With r2SCAN+rVV10, we obtain for Ti-doped polar orthorhombic ZrO2 (Pca2₁) with Ti on 12.5% of cation sites ((111) growth plane, 0% biaxial strain, disorder represented by a single quasi-random Zr28Ti4O64 supercell) an in-plane film stress, averaged over the two in-plane directions (tensile > 0) of -0.4 GPa.
Calculations on tetragonal ZrO2:Ce (P42/nmc, Ce at 12.5% of cations) (Zr28Ce4O64 SQS supercell, one configuration, matched to the polar phase's (001) plane at +2% biaxial strain, own lowest-energy orientation) with r2SCAN+rVV10 (remark: the tetragonal cell is distorted, and is tetragonal only on average) yield an in-plane film stress, averaged over the two in-plane directions (tensile > 0) of 1.4 GPa.